Calculated properties

- lanthanum hexaboride (LaB6) [Pm-3m, No. 221], +0.75% uniaxial strain along [001]: DFT-r2SCAN DOS near E_F (about ±0.2 eV) 0.124 states/eV per atom, strain energy 0.833 meV atom⁻¹, uniaxial normal stress (compression negative) 3.608 GPa
- NiAl7 [C2/m, No. 12], -0.75% biaxial strain in the (001) plane: DFT-r2SCAN (remark: doubtful: the k-mesh, or the interpolation on it, may be too coarse) DOS near E_F (about ±0.2 eV) 0.380 states/eV per atom
- δ′-niobium nitride [P6_3/mmc, No. 194], +2% uniaxial strain along [0001], other dimensions held: DFT-r2SCAN DOS near E_F (about ±0.2 eV) 0.181 states/eV per atom, ⟨v_F⟩ 3.960 10⁵ m/s, strain energy 8.187 meV atom⁻¹, uniaxial normal stress (compression negative) 12.36 GPa
- silver(II) oxide (AgO) [P4_2/mmc, No. 131], +1.6% biaxial strain in the (001) plane: DFT-PBEsol DOS near E_F (about ±0.2 eV) 0.424 states/eV per atom, ⟨v_F⟩ 3.734 10⁵ m/s, strain energy 2.180 meV atom⁻¹, direction-averaged in-plane stress σ_ip (positive for tension) 1.763 GPa